Ti5Co4Zn in P4/mmm, #123 / DFT-r2SCAN / occupation n_3d per Ti atom 3.0 / normalized first moment of the occupied Ti 3d projected density of states about E_F -2.12 eV / occupation n_3d per Co atom 7.8 / normalized first moment of the occupied Co 3d projected density of states about E_F -2.63 eV / occupation n_3d per Zn atom 9.9 / normalized first moment of the occupied Zn 3d projected density of states about E_F -7.34 eV
GaCrF6 in R-3, #148 / r²SCAN+U / occupation n_2p per F atom 5.6 / occupied F 2p band centre relative to the VBM -3.58 eV
orthorhombic lanthanum ytterbium oxide in Pnma, #62 / DFT-r2SCAN / occupation n_5d per La atom 1.2 / occupied La 5d band centre relative to the VBM -2.93 eV / occupation n_4f per La atom 0.2 / occupied La 4f band centre relative to the VBM -2.12 eV / occupation n_5d per Yb atom 1.1 / occupied Yb 5d band centre relative to the VBM -3.04 eV
Sr2Ni3Sn5 in Ibam / DFT-r2SCAN / occupation n_3d per Ni atom 9.0 / normalized first moment of the occupied Ni 3d projected density of states about E_F -1.73 eV / occupation n_5s per Sn atom 1.5 / normalized first moment of the occupied Sn 5s projected density of states about E_F -7.48 eV / occupation n_5p per Sn atom 3.0 / normalized first moment of the occupied Sn 5p projected density of states about E_F -2.90 eV
La2Pt2Zn in P4/mbm, #127 / DFT-r2SCAN / occupation n_3d per Zn atom 10 / normalized first moment of the occupied Zn 3d projected density of states about E_F -7.14 eV
K4Ge2O[B4O8(OH)]2 in C2/c, #15 / DFT-r2SCAN / occupation n_1s per H atom 0.4 / occupied H 1s band centre relative to the VBM -7.21 eV / occupation n_2p per B atom 1.1 / occupied B 2p band centre relative to the VBM -5.05 eV / occupation n_2p per O atom 5.0 / occupied O 2p band centre relative to the VBM -3.10 eV
C10H13N3O6 in P1, #1 / r²SCAN+rVV10 / occupation n_2p per N atom 3.7 / occupied N 2p band centre relative to the VBM -6.57 eV
SbH2Cl6 in C2/c, #15 / r²SCAN+rVV10 / occupation n_5s per Sb atom 1.6 / occupied Sb 5s band centre relative to the VBM -9.00 eV / occupation n_5p per Sb atom 2.1 / occupation n_1s per H atom 0.4 / occupied H 1s band centre relative to the VBM -5.78 eV / occupation n_3p per Cl atom 5.3